Simulation summary

Na3Ca2AuO6 in C2/m, Au-197 Mossbauer data
functional: r2SCAN
QS(Au): -0.30 mm/s
principal EFG component Vzz at the Au site: -2.83 ×10²¹ V/m²
EFG asymmetry parameter η at the Au site: 0.23

Mg5PdAu2Sn2 in P4/mbm, Au-197 Mossbauer data
functional: r2SCAN
QS(Au): 1.22 mm/s
principal EFG component Vzz at the Au site: 11.4 ×10²¹ V/m²
EFG asymmetry parameter η at the Au site: 0.25

Nb2Mn3Ir in P63/mmc, Ir-193 Mossbauer data
functional: r2SCAN
QS(Ir): -1.02 mm/s
principal EFG component Vzz at the Ir site: -6.62 ×10²¹ V/m²
EFG asymmetry parameter η at the Ir site: 0.07

Nb2AuGa in P4/mmm, Au-197 Mossbauer data
functional: r2SCAN
QS(Au): -2.74 mm/s
principal EFG component Vzz at the Au site: -25.8 ×10²¹ V/m²
EFG asymmetry parameter η at the Au site: 0.00

Fe2AuAl in I4/mmm, 197Au Mössbauer spectrum
functional: r2SCAN
QS(Au): -2.44 mm/s
principal EFG component Vzz at the Au site: -23.0 ×10²¹ V/m²
EFG asymmetry parameter η at the Au site: 0.00

Sr8Pt2Au in C2/m, Au-197 Mossbauer data
functional: r2SCAN
QS(Au): -0.96 mm/s
principal EFG component Vzz at the Au site: -8.62 ×10²¹ V/m²
EFG asymmetry parameter η at the Au site: 0.55

CeAuSn in P63mc, Au-197 Mossbauer data
functional: r2SCAN
QS(Au): 1.04 mm/s
principal EFG component Vzz at the Au site: 9.78 ×10²¹ V/m²
EFG asymmetry parameter η at the Au site: 0.00

Na3AuIn2 in Fd-3m, 197Au Mössbauer spectrum
functional: r2SCAN
QS(Au): -1.96 mm/s
principal EFG component Vzz at the Au site: -18.5 ×10²¹ V/m²
EFG asymmetry parameter η at the Au site: 0.00